## Pt [Fm-3m], uniaxially strained by -3.6% along [001], zero transverse strain
HSE06 hybrid DFT results
remark: doubtful: the run may have ended in a false, metastable or unconverged electronic or spin state
electronic density of states near the Fermi level (within about 0.2 eV): 1.274 states/eV per atom
average Fermi velocity: 5.850 10⁵ m/s

## CrMn2Fe [Fm-3m]
MS-PBEl results
remark: doubtful
electronic density of states near the Fermi level (within about 0.2 eV): 0.662 states/eV per atom
average Fermi velocity: 1.882 10⁵ m/s
spin polarization P close to the Fermi level: 85.09 %
maximum local spin moment: 3.204 μB

## Sc5P4S [I4/mmm], at 3 gigapascals
DFT-LDA results
electronic density of states near the Fermi level (within about 0.2 eV): 0.206 states/eV per atom

## SmIr3B [Pm-3m], biaxial ε_∥ = -1.5%, (001) plane
TM results
electronic density of states near the Fermi level (within about 0.2 eV): 1.508 states/eV per atom
spin polarization P close to the Fermi level: 66.64 %
maximum local spin moment: 5.074 μB

## GaGeBi2 [Fm-3m]
DFT-LDA results
remark: doubtful
electronic density of states near the Fermi level (within about 0.2 eV): 0.600 states/eV per atom
average Fermi velocity: 9.826 10⁵ m/s

## Pu [Fm-3m]
OFR2 results
remark: not the ground state
electronic density of states near the Fermi level (within about 0.2 eV): 3.807 states/eV per atom
average Fermi velocity: 2.479 10⁵ m/s
spin polarization P close to the Fermi level: 63.51 %
maximum local spin moment: 4.014 μB
energy relative to the P21/m phase: 652.4 meV/atom

## Rb2Sc2P2S [I4/mmm]
OFR2 results
electronic density of states near the Fermi level (within about 0.2 eV): 0.298 states/eV per atom

## BaPbRhGe2 [I4mm]
vdW-DF2 results
electronic density of states near the Fermi level (within about 0.2 eV): 0.484 states/eV per atom

## TaAs [Fm-3m]
AM05+SOC results
electronic density of states near the Fermi level (within about 0.2 eV): 0.757 states/eV per atom
average Fermi velocity: 5.865 10⁵ m/s

## CuAl3 [P63/mmc], on the lattice of RhAl3
HSE06 hybrid DFT results
electronic density of states near the Fermi level (within about 0.2 eV): 0.378 states/eV per atom

## BaIrPb [P4/nmm]
SOGGA results
electronic density of states near the Fermi level (within about 0.2 eV): 0.729 states/eV per atom

## Ta8Co [I4/mmm], biaxial ε_∥ = -3%, (001) plane
r²SCAN-L results
electronic density of states near the Fermi level (within about 0.2 eV): 0.842 states/eV per atom

## Y4Zn3Ga [R-3m], at 1 GPa
DFT (PBEsol) results
electronic density of states near the Fermi level (within about 0.2 eV): 0.952 states/eV per atom

## RuAl2 [Fm-3m], on the lattice of PtAl2
r2SCAN meta-GGA results
electronic density of states near the Fermi level (within about 0.2 eV): 0.412 states/eV per atom
average Fermi velocity: 7.715 10⁵ m/s
polycrystalline shear modulus in the Voigt-Reuss-Hill approximation: 42.85 GPa
VRH Young's modulus: 114.3 GPa
second-order elastic constant C11: 171.1 GPa
second-order elastic constant C12: 86.42 GPa

## WV2Se4Te2 [P3m1], spins ferromagnetic
DFT-LDA results
electronic density of states near the Fermi level (within about 0.2 eV): 0.532 states/eV per atom
spin polarization P close to the Fermi level: -27.49 %
maximum local spin moment: 0.725 μB

## CoNiO3 [R-3]
r2SCAN meta-GGA results
electronic density of states near the Fermi level (within about 0.2 eV): 0.379 states/eV per atom
spin polarization P close to the Fermi level: 99.99 %
maximum local spin moment: 1.159 μB

## Zr3AlN [Cmcm], under uniaxial strain of +1% in the [010] direction
r²SCAN-L results
electronic density of states near the Fermi level (within about 0.2 eV): 0.579 states/eV per atom

## Pt2B [P63/mmc]
DFT-LDA results
electronic density of states near the Fermi level (within about 0.2 eV): 0.570 states/eV per atom

## HfZrMoSe6 [P312]
OFR2 results
electronic density of states near the Fermi level (within about 0.2 eV): 0.414 states/eV per atom
spin polarization P close to the Fermi level: 88.39 %
maximum local spin moment: 1.621 μB

## MoOBr2 [C2/m], +3.6% biaxial strain in the (100) plane
r2SCAN meta-GGA results
electronic density of states near the Fermi level (within about 0.2 eV): 0.423 states/eV per atom

## V2Ru3 [I4/mmm]
TPSS results
electronic density of states near the Fermi level (within about 0.2 eV): 0.832 states/eV per atom

## Ta2MoOs [Fm-3m], +4.5% biaxial strain parallel to (111), zero out-of-plane strain
r2SCAN meta-GGA results
electronic density of states near the Fermi level (within about 0.2 eV): 0.213 states/eV per atom
average Fermi velocity: 4.492 10⁵ m/s
strain-induced change in total energy: 115.6 meV/atom
direction-averaged in-plane stress σ_ip (positive for tension): 22.88 GPa

## VW2Si6 [Immm]
r2SCAN meta-GGA results
electronic density of states near the Fermi level (within about 0.2 eV): 0.286 states/eV per atom

## NiIn4 [I4/mmm]
r2SCAN meta-GGA results
electronic density of states near the Fermi level (within about 0.2 eV): 0.430 states/eV per atom

## Ti3Co3Al2 [R32]
HSE06 hybrid DFT results
electronic density of states near the Fermi level (within about 0.2 eV): 0.498 states/eV per atom

## TaMoRuCo4Rh [Amm2], uniaxially strained by +3% along [100], zero transverse strain
r2SCAN meta-GGA results
electronic density of states near the Fermi level (within about 0.2 eV): 0.746 states/eV per atom
strain-induced change in total energy: 17.38 meV/atom
axial stress under uniaxial loading (tensile positive): 14.46 GPa

## Lu4AsTe3 [Cmmm], at 1 gigapascals
HSE06 hybrid DFT results
electronic density of states near the Fermi level (within about 0.2 eV): 0.314 states/eV per atom

## TiTaNiGa5 [P4/mmm], on the lattice of TiTaNiAl5
HSE06 hybrid DFT results
electronic density of states near the Fermi level (within about 0.2 eV): 0.369 states/eV per atom
spin polarization P close to the Fermi level: -16.89 %
maximum local spin moment: 1.075 μB

## Ta2PtNiCu2Al2 [P-4m2]
rVV10 results
electronic density of states near the Fermi level (within about 0.2 eV): 0.461 states/eV per atom

## Ge6SiC [P3m1]
DFT-LDA results
electronic density of states near the Fermi level (within about 0.2 eV): 0.063 states/eV per atom

## Pd2In3 [P-3m1], +2.4% biaxial strain parallel to (0001), zero out-of-plane strain
r2SCAN meta-GGA results
electronic density of states near the Fermi level (within about 0.2 eV): 0.293 states/eV per atom
direction-averaged in-plane stress σ_ip (positive for tension): 4.708 GPa

## NiAgCuAl [Pmmm], +3% biaxial strain parallel to (001), zero out-of-plane strain
mBEEF results
electronic density of states near the Fermi level (within about 0.2 eV): 0.424 states/eV per atom
average Fermi velocity: 5.989 10⁵ m/s
strain-induced change in total energy: 22.05 meV/atom
direction-averaged in-plane stress σ_ip (positive for tension): 8.597 GPa